DFT-r2SCAN run on monoclinic Ca4 I2 S1 Te1 [P2/m] finished: near-Fermi-level density of states (DOS, window half-width ≈ 0.2 eV) = 0.441 states/eV per atom